Computed values

* cubic NiCdRbCsF6 (F-43m): PBEsol+U+SOC (remark: not the ground state; doubtful: it includes the strain energy of another functional's geometry) enthalpy of mixing ΔH_mix from the Fm-3m end members Rb2CdNiF6 and Cs2CdNiF6 2.244 meV per atom